Calculated properties

TiMoN2 (P63/mmc) by r²SCAN => shear modulus of elasticity 138 GPa, Young's modulus E 363 GPa
V3SeCl7 (P6_3mc) by r²SCAN => net spin moment 0.0 μB per atom
Nb3B2 (P4/mbm), face: (2 0 1), rich: B by r²SCAN => surface energy of the most stable (201) termination in the B-rich limit 2.95 J/m2
Bi3Ga5O12(100) surface (Ia-3d) by r²SCAN (remark: may be polar) => surface energy per unit area 1.4 J/m2
ZrNbC2(10-14) surface (R-3m) by RPBE => adsorption energy of intact H2O (RPBE) -0.39 eV
Mg3Zn12GeSe16 (I-4m2) by r2SCANh => computed energy gap 1.3 eV
BaCaGa4O8(100) surface (Imm2) by band alignment in G0W0 (on r2SCAN's bands) (remark: from the mean of two faces 1.3 eV apart) => quasiparticle ionisation energy (IE) from G_0W_0 7.92 eV, depth of the G0W0 conduction band minimum below the vacuum level at the most stable surface 2.08 eV
LaMg6Sn2(112) surface (P4/mmm) by RPBE => adsorption energy of atomic hydrogen at the GGA-RPBE level -0.29 eV
BiAl2S4 (P4/nnc) by r2SCAN+rVV10 => volume 24 A^3/atom
Rb2Zn3GeP4 (C222) by HSE => computed energy gap 0.8 eV
La2Pd2O5 (P42/m) by r²SCAN => formation energy -2.4 eV per atom
Cu6InO8 (Fm-3m), double counting: following, kelvin: 600 by r2SCAN+DMFT at 600 K => magnetic-ion share of the DMFT DOS at the gap edge where that share is smaller (0 if gapless or if a wide band sets the gap) 0.00 %
Mg3P2 (magnesium phosphide) (P-3m1) by r2SCAN+rVV10 => formation energy -0.8 eV per atom; vs observed: Mg3P2 (cubic, Ia-3): formation enthalpy = -466 kJ/mol
Co2TaTe2 (Pnma) by r2SCAN+rVV10 => volume 20 A^3/atom
Cr3B4(112) surface (Immm) by r²SCAN => surface energy per unit area 2.4 J/m2
Hf2SiC (P6_3/mmc), spin-restricted by r²SCAN => volume 15 A^3/atom
Zr2Al (I4/mcm) by RPBE => adsorption energy of atomic oxygen at the GGA-RPBE level -2.895 eV
BaZnGaF7 (P2_1/c) by r²SCAN => incompressibility 67 GPa
TaCoGe (Pnma) by r²SCAN => volume 14 A^3/atom
Ti2Mo4Si5 (Ibam) by r²SCAN => volume 14 A^3/atom
Zr2Si (I4/mcm), (001) surface by GGA-PBEsol => work function 4.3 eV
Co3Al2B2 (Cmmm) by r²SCAN => maximum atomic magnetic moment μ_max 0.84 Bohr magnetons, μ_0M_s 0.39 T, abs((N_↑ − N_↓)/(N_↑ + N_↓)) at E_F 5 %, energy of the lowest non-ferromagnetic order relative to the ferromagnetic state 22 meV per magnetic atom
TaW3BeB3 (Pmm2) by r²SCAN => volume 11 A^3/atom
CoTi2S4 (C2/m) by r²SCAN => maximum atomic magnetic moment μ_max 1.76 Bohr magnetons, μ_0M_s 0.00 T, abs((N_↑ − N_↓)/(N_↑ + N_↓)) at E_F 0.00 %, energy of the lowest non-ferromagnetic order relative to the ferromagnetic state -26 meV per magnetic atom